First-principles data

Within r2SCAN+rVV10, one NH3 molecule in amorphous SiO2 of ordinary density, built by bond switching (at one cell's bottleneck, in a ring of 8 Si and 8 O atoms, centred 1.9 Å from the nearest atom of the undisturbed glass, closest contact N to Si 2.04 Å) (remark: the glass is a bond-switching model) is found to have a site-to-site jump distance across the barrier of 4.5 angstrom, a maximum displacement of any glass atom between the initial and final states of the hop of 0.4 angstrom, an ETS − E(shallower site) for that single hop at coarser settings of 0.70 eV and a diffusion barrier of that individual hop from its more stable site, with coarser settings of 0.83 eV.